First-principles data

Formula, Space group, System, Method, Result
zirconium titanate (ZrTiO₄), #119, "(100) face, 3.9 Å slab", PBE, surface energy 0.5 J m-2
NiZnInSb, P3m1, "(11-20) surface, 6.4 Å film", PBE, work function Φ 4.5 eV